Simulation summary

pair of bare Cu(111) and, as its reference, amorphous HfO$_{2}$ with 6.7 OH/nm², initial uptake of (cyclopentadienyl)tris(dimethylamido)hafnium after the inhibitor methanethiol (100 Pa; a layer with a one-molecule gap in each cell wherever it stays), 10 Pa precursor partial pressure by transition-state theory on rev-vdW-DF2//r²SCAN+rVV10 (no better than guessing on published processes) (remark: this method missed its lab check on sticking probabilities; first steps on ideal surfaces, not a film's selectivity; one patch of a glass that a learned potential made; this approach missed its lab check on selectivity; uptake on HfO2 may be too low) => log10 of the ratio of the uptake rate on Cu(111) to that on HfO$_{2}$ at 150 °C -5.3